DFT results

Calculations on a substitutional Zr impurity at the Ti site in Ti6Ir7Al16 in Fm-3m, cubic (on 1 of 6 sublattice sites) with PET-OMAD-S (machine-learned potential) yield a substitution energy of -0.45 eV.

With DFT (LDA), we obtain for a substitutional Sn impurity at the Al site in ScAlO3 (scandium aluminate) in R3c, rhombohedral (on 1 of 8 sublattice sites) (remark: doubtful: it includes the strain energy of another functional's geometry) a substitution energy of 6.94 eV.

With r2SCAN+SOC, we obtain for a substitutional I impurity at the Se site in Sc2O2Se in I4/mmm, tetragonal (on 1 of 5 sublattice sites) a substitution energy of 1.36 eV.

Calculations on a substitutional Zr impurity at the Nb site in SbNbS4 in P3m1, trigonal (on 1 of 4 sublattice sites) with SevenNet-l3i5 (machine-learned potential) (remark: doubtful: it includes the strain energy of another functional's geometry) yield a substitution energy of -1.80 eV.

Calculations on a substitutional N impurity at the O site (next to 1 Al, 1 Cd and 2 In) in CdInAlO4 in Imma, orthorhombic (on 1 of 16 sublattice sites) with DFT-r2SCAN yield a substitution energy of 5.14 eV.

With DFT-PBEsol, we obtain for a substitutional C impurity at the Si site in ordered Sn0.875Si0.125 in P-43m, cubic (on 1 of 4 sublattice sites) a substitution energy of 2.65 eV.

With DFT-r2SCAN, we obtain for a Ge substitutional in a sheet of P (phosphorus) (on 1 of 32 sublattice sites) a substitution energy of 1.11 eV.

Calculations on a substitutional Ti impurity at the vanadium site in Nb4VC2N3 in P-6m2, hexagonal (on 1 of 4 sublattice sites) with SevenNet-0 (machine-learned potential) yield a substitution energy of -0.57 eV.

Calculations on Ge substituting for Al (6-fold site) in GaAlO3 in Cm (1 in 6) with PBE+D3(BJ) (remark: doubtful: it includes the strain energy of another functional's geometry) yield a substitution energy of 5.28 eV.

Calculations on a substitutional S impurity at the N site (site 1 of 2) in TaNbN in P31m, trigonal (on 1 of 9 sublattice sites) with DFT (LDA) (remark: doubtful: it includes the strain energy of another functional's geometry) yield a substitution energy of 3.21 eV.

With LAK, we obtain for a substitutional Cd impurity at the Ag site (site 3 of 3) in dyscrasite (Ag3Sb) in Pmm2, orthorhombic (on 1 of 24 sublattice sites) (remark: doubtful: it includes the strain energy of another functional's geometry) a substitution energy of -0.15 eV.

Calculations on a substitutional Mo impurity at the Ta site (site 3 of 3) in Ta3VO10 in Amm2, orthorhombic (on 1 of 9 sublattice sites) with DFT-PBEsol yield a substitution energy of 2.57 eV.

Calculations on a substitutional Ga impurity at the Al site in ordered In0.5Al0.5N in I-42d, tetragonal (on 1 of 10 sublattice sites) with DFT-PBEsol yield a substitution energy of 1.80 eV.

Calculations on a substitutional Sn impurity at the Al site in GaAl2Sb2As in Cm, monoclinic (on 1 of 10 sublattice sites) with PET-OMat-S (machine-learned potential) yield a substitution energy of 0.71 eV.

Calculations on a substitutional Au impurity at the Ni site in CoNiSi4 in R-3m, rhombohedral (on 1 of 4 sublattice sites) with optB88-vdW (remark: doubtful: it includes the strain energy of another functional's geometry) yield a substitution energy of 2.31 eV.

With SevenNet-l3i5 (machine-learned potential), we obtain for As substituting for Ge in Ti2SiGe in Pmmm (1 in 8) (remark: doubtful: it relaxed to a cell whose proportions differ from the given one's by over 8%) a substitution energy of -0.06 eV.

With SevenNet-0 (machine-learned potential), we obtain for C substituting for N (site 3 of 4) in Ga3AlN4 in P3m1 (1 in 16) a substitution energy of 2.94 eV.

Calculations on a substitutional Se impurity at the S site (site 1 of 2) in 4H-tin(IV) sulfide (on 1 of 16 sublattice sites) with PBE+D3(BJ) yield a substitution energy of 0.29 eV.

Calculations on a substitutional Cu impurity at the Ni site in ScNi2 in Fd-3m, cubic (on 1 of 16 sublattice sites) with rVV10 (remark: doubtful: it includes the strain energy of another functional's geometry) yield a substitution energy of 0.43 eV.

With DFT-PBEsol, we obtain for a substitutional Ti impurity at the Nb site in NbP (niobium phosphide) in I4_1md, tetragonal (on 1 of 18 sublattice sites) a substitution energy of -0.08 eV.

Calculations on Ge substituting for In (5-fold site) in In2O3 in R3m (1 in 14) with DFT-r2SCAN (remark: doubtful) yield a substitution energy of -0.27 eV.

Calculations on a substitutional Al impurity at the Sn site in NaCl-type tin monophosphide (on 1 of 16 sublattice sites) with r2SCAN+D3(BJ)-ATM+SOC (remark: doubtful: it includes the strain energy of another functional's geometry) yield a substitution energy of -0.50 eV.

With r2SCAN+rVV10, we obtain for a substitutional P impurity at the S site (site 2 of 4) in NbW2SnS8 in P-6m2, hexagonal (on 1 of 24 sublattice sites) a substitution energy of 2.23 eV.

With DFT (LDA), we obtain for a substitutional Ge impurity at the B site in Zn2BVAs4 in I-4, tetragonal (on 1 of 4 sublattice sites) (remark: doubtful: it includes the strain energy of another functional's geometry) a substitution energy of -0.61 eV.

Calculations on a substitutional Se impurity at the As site (site 4 of 4) in ordered In0.4Al0.6As0.8Sb0.2 in Cm, monoclinic (on 1 of 12 sublattice sites) with SevenNet-l3i5 (machine-learned potential) yield a substitution energy of -0.22 eV.

With PET-OMat-S (machine-learned potential), we obtain for Al substituting for Sn in SnSb2Se2Te2 in R3m (1 in 4) (remark: doubtful: it includes the strain energy of another functional's geometry) a substitution energy of -0.15 eV.

With DFT-PBEsol, we obtain for Hg substituting for Na in ilmenite NaBiO3 in R-3 (1 in 6) (remark: doubtful: it includes the strain energy of another functional's geometry) a substitution energy of 2.52 eV.

With DFT (LDA), we obtain for Sb substituting for Te in Mg4S3Te in P3m1 (1 in 4) (remark: doubtful: it includes the strain energy of another functional's geometry) a substitution energy of 1.83 eV.

Calculations on S substituting for N in In4NPAs2 in P1 (1 in 4) with DFT-PBE yield a substitution energy of -2.31 eV.

With PBE+D3, we obtain for Bi substituting for Te in Sn2S3Te in R-3m (1 in 4) a substitution energy of 0.89 eV.

Calculations on a substitutional Ag impurity at the Zn site in Sr2ZnN2 in I4/mmm, tetragonal (on 1 of 5 sublattice sites) with DFT-PBEsol yield a substitution energy of 1.39 eV.

Calculations on a substitutional Pb impurity at the Ga site in InGaZnO4 (IGZO) in R3m, rhombohedral (on 1 of 4 sublattice sites) with DFT (LDA) (remark: doubtful: it includes the strain energy of another functional's geometry) yield a substitution energy of 4.03 eV.